Calculated properties

ReCo3 intermetallic (P6_3/mmc) | r2SCAN (remark: doubtful) | elastic stiffness coefficient c33 585.4 GPa | elastic stiffness coefficient c44 130.3 GPa | ν_VRH 0.283 | longitudinal sound velocity vl (polycrystalline) 5.938 km/s | polycrystalline transverse sound velocity 3.265 km/s | θD from the mean sound velocity 484.2 K
Mg4LaAl3 intermetallic (P4/mmm) | PBEsol | elastic stiffness coefficient c33 83.80 GPa | elastic stiffness coefficient c44 34.18 GPa | ν_VRH 0.259 | longitudinal sound velocity vl (polycrystalline) 5.600 km/s | polycrystalline transverse sound velocity 3.195 km/s | θD from the mean sound velocity 368.4 K
CdI2-type silicon disulfide (P-3m1) | PBEsol+D3(BJ) | elastic stiffness coefficient c33 54.38 GPa | elastic stiffness coefficient c44 19.09 GPa | ν_VRH 0.203
palladium silicide (Pd6Si) (P4/mmm), with the lattice vectors of Au6Si | r2SCAN | elastic stiffness coefficient c33 105.3 GPa | elastic stiffness coefficient c44 18.41 GPa | ν_VRH 0.335 | longitudinal sound velocity vl (polycrystalline) 3.307 km/s | polycrystalline transverse sound velocity 1.646 km/s | θD from the mean sound velocity 211.2 K
carbon disulfide (P4_2/mnm) | LDA | elastic stiffness coefficient c33 14.21 GPa | elastic stiffness coefficient c44 4.55 GPa | ν_VRH 0.363
Nb8Re intermetallic (I4/mmm) | PBEsol | elastic stiffness coefficient c33 296.4 GPa | elastic stiffness coefficient c44 26.83 GPa | ν_VRH 0.409 | longitudinal sound velocity vl (polycrystalline) 5.017 km/s | polycrystalline transverse sound velocity 1.970 km/s | θD from the mean sound velocity 258.1 K
W3Pt2Ni intermetallic (P4/mmm) | r2SCAN | elastic stiffness coefficient c33 485.9 GPa | elastic stiffness coefficient c44 187.5 GPa | ν_VRH 0.290 | longitudinal sound velocity vl (polycrystalline) 5.169 km/s | polycrystalline transverse sound velocity 2.810 km/s | θD from the mean sound velocity 382.5 K
nickel aluminum boride (NiAl2B2) (P4/mbm) | r2SCAN (remark: doubtful) | elastic stiffness coefficient c33 349.8 GPa